* orthorhombic Hf3V2N5 [Immm]: MS2 mean density of states in a window of roughly ±0.2 eV centred on E_F 0.302 states/eV per atom, spin polarisation of the electronic states near the Fermi level 32.27 %, maximum site-projected spin moment 1.909 Bohr magnetons
* tetragonal ordered CdSe0.8Te0.2 [I-4m2]: PET-MAD-S 1.6 (machine-learned potential) lowest optical phonon frequency at Γ (imaginary shown as negative) 32.92 cm⁻¹